LDA run on Nb2PtAu (space group Cmmm) finished: density of electronic states g(E) within roughly 0.2 eV on either side of the Fermi level = 0.663 states/eV per atom, average band velocity magnitude at EF = 5.003 10⁵ m/s